crystal & space group & system & theory & ΔH$_{sol}$(Pb on Ge site) [eV] & enthalpy of solution of Pb substituting for Ge at the solubility limit [eV] & change in supercell volume on replacing one germanium atom with lead [Å3] \\
\hline
Fe$_3$Co$_4$Ge$_2$ & P-3m1 & dilute limit of Pb doping & r2SCAN & 2.41 & 2.41 & 10.4 \\